Calculated properties

Nd7Ba2P6 (No. 12) by r²SCAN+rVV10 -> mean atomic volume 31.0 Å3/atom
CrNa2O2 (No. 164) by r2SCAN -> mean atomic volume 13.4 Å3/atom
ZnGeB2O6 (No. 148) by r2SCAN -> mean atomic volume 8.7 Å3/atom
Sn2Na2O3 (No. 199) by r²SCAN+rVV10 -> mean atomic volume 16.1 Å3/atom
Ga3InSe4 (No. 156) by r²SCAN+rVV10 -> mean atomic volume 25.8 Å3/atom
Ga2ZnGeN4 (No. 36) by r2SCAN -> mean atomic volume 11.3 Å3/atom
NiRb2As2 (No. 63) by r²SCAN+rVV10 -> mean atomic volume 28.2 Å3/atom
Ge4Se3S (No. 2) by r²SCAN+rVV10 -> mean atomic volume 23.0 Å3/atom
GaZn2Ag (No. 187) by r²SCAN+rVV10 -> mean atomic volume 15.6 Å3/atom
Bi4La2O9 (No. 5) by r2SCAN -> mean atomic volume 16.9 Å3/atom
CaGe3Se4 (No. 6) by B3LYP -> mean atomic volume 26.8 Å3/atom
BeLi2SiS4 (No. 112) by r2SCAN -> mean atomic volume 17.6 Å3/atom